{"compound": "La2Mg3Zn2", "space_group": "C2/m", "method": "r²SCAN", "unscreened free-electron (Drude) plasma energy [eV]": 3.01, "lowest of the three principal unscreened plasma energies [eV]": 2.76, "lowest plasmon excitation energy [eV]": 11.19, "plasmonic quality factor −ε_1/ε_2 at 633 nm": 0.41, "solar absorptance of an opaque sample [%]": 35, "T_lum (film thickness 10 nm) [%]": 22}
{"compound": "Sc5IrGa2", "space_group": "I4/mcm", "method": "r²SCAN", "unscreened free-electron (Drude) plasma energy [eV]": 1.89, "lowest of the three principal unscreened plasma energies [eV]": 1.64, "lowest plasmon excitation energy [eV]": 14.11, "plasmonic quality factor −ε_1/ε_2 at 633 nm": 0.17, "solar absorptance of an opaque sample [%]": 43, "T_lum (film thickness 10 nm) [%]": 33}
{"compound": "HfZrBiP", "space_group": "P-6m2", "method": "r²SCAN", "unscreened free-electron (Drude) plasma energy [eV]": 2.42, "lowest of the three principal unscreened plasma energies [eV]": 2.23, "lowest plasmon excitation energy [eV]": 18.36, "solar absorptance of an opaque sample [%]": 48, "T_lum (film thickness 10 nm) [%]": 27, "bandwidth of hyperbolic dispersion [eV]": 0.00}
{"compound": "PdAgTe2", "space_group": "No. 51", "method": "r²SCAN", "unscreened free-electron (Drude) plasma energy [eV]": 4.54, "lowest of the three principal unscreened plasma energies [eV]": 3.75, "lowest plasmon excitation energy [eV]": 15.91, "plasmonic quality factor −ε_1/ε_2 at 633 nm": 0.84, "solar absorptance of an opaque sample [%]": 33, "T_lum (film thickness 10 nm) [%]": 38}